Crystal  Symmetry  Method  Calculated density [g/cm^3]  Energy relative to the most stable decomposition products [meV/atom]  Atomisation energy per atom [eV atom⁻¹]  Total density of states (TDOS) at E$_F$ [per eV per atom]
monoclinic CoFeP$_2$  P2$_1$/c  r2SCAN  6.57  17  4.51  0.23
Y5PtAu4Ga30  P4/m  r2SCAN  7.70  42  3.50  0.25